DFT results

amorphous Al2O3–CoZr interface
functional: r2SCAN
remark: a learned potential made the glass; this method failed a lab check: effective work function on HfO₂
effective work function: 3.66 eV

amorphous SiO2–Ta3Sc interface
functional: r2SCAN
remark: a learned potential made the glass
effective work function: 3.62 eV
work function of the parted electrode: 3.13 eV
unrelaxed work of separation: 3.37 J/m²

amorphous SiO2–Mo3Ti interface
functional: r2SCAN
remark: a learned potential made the glass
effective work function: 4.01 eV
work function of the parted electrode: 3.75 eV
unrelaxed work of separation: 2.45 J/m²

Os3Pt on amorphous SiO2
functional: r2SCAN
remark: a learned potential made the glass
effective work function: 4.74 eV
work function of the parted electrode: 5.04 eV
unrelaxed work of separation: 0.553 J/m²

ScTi on amorphous Al2O3
functional: r2SCAN
remark: a learned potential made the glass; this method failed a lab check: effective work function on HfO₂
effective work function: 3.54 eV

amorphous ZrO2–Ti3Ir interface
functional: r2SCAN
remark: a learned potential made the glass; this method failed a lab check: effective work function on HfO₂
effective work function: 3.71 eV

amorphous ZrO2–Re3Zr interface
functional: r2SCAN
remark: a learned potential made the glass; this method failed a lab check: effective work function on HfO₂
effective work function: 3.91 eV

Sb3Pt on amorphous ZrO2
functional: r2SCAN
remark: a learned potential made the glass; this method failed a lab check: effective work function on HfO₂
effective work function: 4.68 eV

amorphous Al2O3–Pb3Mo interface
functional: r2SCAN
remark: a learned potential made the glass; this method failed a lab check: effective work function on HfO₂
effective work function: 4.06 eV

Y3Bi on amorphous ZrO2
functional: r2SCAN
remark: a learned potential made the glass; this method failed a lab check: effective work function on HfO₂
effective work function: 3.55 eV

amorphous HfO2–Re3Ti interface
functional: r2SCAN
remark: a learned potential made the glass; this method failed a lab check: effective work function on HfO₂
effective work function: 3.84 eV

amorphous HfO2–LaW interface
functional: r2SCAN
remark: a learned potential made the glass; this method failed a lab check: effective work function on HfO₂
effective work function: 3.35 eV

amorphous SiO2–Au3Al interface
functional: r2SCAN
remark: a learned potential made the glass
effective work function: 4.38 eV
work function of the parted electrode: 4.75 eV
unrelaxed work of separation: 0.304 J/m²

amorphous HfO2–CoTi interface
functional: r2SCAN
remark: a learned potential made the glass; this method failed a lab check: effective work function on HfO₂
effective work function: 3.68 eV

amorphous Al2O3–Hf3Nb interface
functional: r2SCAN
remark: a learned potential made the glass; this method failed a lab check: effective work function on HfO₂
effective work function: 3.66 eV

amorphous SiO2–Ga3W interface
functional: r2SCAN
remark: a learned potential made the glass
effective work function: 4.30 eV
work function of the parted electrode: 4.38 eV
unrelaxed work of separation: 0.146 J/m²